Computed values

Calculations on a nanosheet of YInTe2Cl2 (+4.8% equibiaxial in-plane strain) with HSE06 hybrid DFT (remark: doubtful) yield a CBM depth below vacuum of 3.77 eV.
Calculations on TiVNbN3 in P3m1, No. 156 with DFT (PBE) yield a volume per atom of 9.7 Å³ per atom.
Calculations on RuCo2Cu in Cm with DFT (PBE) yield a volume per atom of 12.0 Å³ per atom.
Calculations on α-cristobalite SiO2 (-2% uniaxial deformation along [001]) with DFT (PBEsol) yield an energy difference ΔE with respect to the unstrained lattice of 1.230 meV atom⁻¹ and a uniaxial stress σ (positive in tension) of -0.794 GPa.